Computed values

| compound | space group | system | theory | result |
|---|---|---|---|---|
| sodium manganese chromium oxide (NaMnCrO₄) | #74 | - | r²SCAN+U | E_form -2.09 eV/atom |
| BaLa5Ir3 | C2/m | - | r²SCAN | volume 35.5 Å³/atom |
| iron fluoride (Fe₂F₅) | #2 | - | r²SCAN+U | volume 13.2 Å³/atom |
| intermetallic Ti₂MoFe₆ | #141 | (001) face | r²SCAN | surface energy γ 2.66 J/m^2 |
| chromium vanadium oxide (CrV₂O₆) | #136 | - | r²SCAN+U | E_form -2.36 eV/atom |
| nickel tin oxide (Ni₂SnO₅) | #164 | - | r²SCAN+U+rVV10 | computed band gap E_g 0.00 eV |
| strontium cobalt scandium nitride (Sr₂Co₂ScN₃) | #12 | - | r²SCAN | volume 15.5 Å³/atom |
| FePdTe2 | Pc | - | r²SCAN | volume 25.6 Å³/atom |